Compound	System	Functional	Remark	Rh 3d5/2 core-level binding energy relative to EF (calibrated against one experimental peak) [eV]	XPS chemical shift of Rh 3d5/2 from the substrate component [eV]
bare Rh(111)	surface Rh atom (bonded to 9 Rh, and to Cl of the adsorbate; level with the adsorbate-free surface's top heavy atom; one of 6 alike) beside reacted MoOCl4 (split into Cl2MoO (on Rh) and 2 × Cl (on Rh)), coverage 1.01 per nm²	PBEsol ΔSCF on r2SCAN+rVV10 geometries	its lab check passed, but had no case like this; other products may be lower	306.93	-0.29